monoclinic HfO₂ (space group P2₁/c), La_Hf–V_O pair, O site with 3 Hf ligands, mean bond length 2.08 Å, net spin moment 1 μB when the charge is +2 and 0 μB when it is +1; hybrid DFT (HSE06) (remark: such energies were too low in their lab check); vertical emission energy for radiative capture of an electron by the defect in charge state +2 4.08 eV